Al-on-Si defect in atomic layer 2 (site 3, next to 4 Si atoms) of the Si/amorphous Ti₀.₃₃Si₀.₆₇ junction, sample 1; r2SCAN (VASP, relaxed); ΔE_seg (bulk reference): -1.21 eV; n-SBH change: 0.127 eV; ΔV on dopant incorporation: -4.49 Å³
B_Ge at the a-Ti₀.₃₃(Si,Ge)0.67/Si₀.₅Ge₀.₅ interface (layer 1, site 3, neighbors: 1 Ti + 2 Ge + 1 Si, sample 2); r2SCAN (our DFT code, on VASP's structure); ΔE_seg (bulk reference): 0.563 eV; n-SBH change: -0.145 eV
Ga for Si in plane 3 (site 1, with 4 Si as neighbours) at a contact of amorphous Ti0.50Si0.50 on Si, wide sample 6; HSE06 + spin-orbit coupling; ΔE_seg (bulk reference): -0.648 eV; n-SBH change: 0.298 eV
Al at void site 1 (no neighbors) in the film of an a-Ti₀.₅₀(Si,Ge)0.50/Si₀.₅Ge₀.₅ contact (sample 17); r2SCAN (VASP, relaxed); ΔE_seg (bulk reference): -1.07 eV; n-SBH change: -0.00605 eV; ΔV on dopant incorporation: 1.10 Å³
B for Ge in the film (site 8, with 5 Ti and 2 Ge as neighbours) at a contact of amorphous Ti0.50Ge0.50 on Ge, sample 1; PET-MAD (a learned potential, unrelaxed); ΔE_seg (bulk reference): -0.268 eV
substitutional As on Ge site 5 (2 Ti, 2 Ge and 2 Si neighbors) in the amorphous Ti₀.₅₀(Si,Ge)0.50 contact film on Si₀.₅Ge₀.₅ (sample 11); PET-MAD (a learned potential, unrelaxed); ΔE_seg (bulk reference): -0.487 eV
P for Ge in the film (site 3, with 4 Ti, 2 Ge and 1 Si as neighbours) at a contact of amorphous Ti0.50(Si,Ge)0.50 on Si0.5Ge0.5, sample 4; HSE06 (our DFT code, unrelaxed); ΔE_seg (bulk reference): -1.23 eV; n-SBH change: -0.00945 eV
In-on-Si defect in atomic layer 4 (site 1, next to 4 Si atoms) of the Si/amorphous Co₀.₅₀Si₀.₅₀ junction, sample 1; r2SCAN (our DFT code, on VASP's structure, spin orbit: False); ΔE_seg (bulk reference): -0.512 eV; n-SBH change: 0.056 eV
As-on-Si defect in atomic layer 2 (site 1, next to 4 Si atoms) of the Si/amorphous Ti₀.₅₀Si₀.₅₀ junction, sample 14; r2SCAN (VASP, relaxed); ΔE_seg (bulk reference): -0.602 eV; n-SBH change: -0.0776 eV; ΔV on dopant incorporation: 2.49 Å³
C_Si point defect with 4 Ti, 2 Ge and 1 Si neighbours in amorphous Ti₀.₅₀(Si,Ge)0.50 at its contact with the Si₀.₅Ge₀.₅ substrate (site 2 of sample 21); r2SCAN (VASP, relaxed); ΔE_seg (bulk reference): -0.673 eV; n-SBH change: 0.0246 eV; ΔV on dopant incorporation: -10.6 Å³
tin incorporated in the film on the silicon site surrounded by 7 titanium and 3 silicon atoms (site 3) in sample 14 of silicon contacted with amorphous Ti₀.₅₀Si₀.₅₀; r2SCAN (VASP, relaxed); ΔE_seg (bulk reference): 0.42 eV; n-SBH change: 0.100 eV; ΔV on dopant incorporation: 6.71 Å³
Se substituting for Si in atomic plane 4 of the interface between amorphous Ti₀.₃₃(Si,Ge)0.67 and Si₀.₅Ge₀.₅ (site 1, coordinated by 1 Ge and 3 Si, sample 4); r2SCAN (VASP, unrelaxed); ΔE_seg (bulk reference): -0.182 eV; n-SBH change: -0.414 eV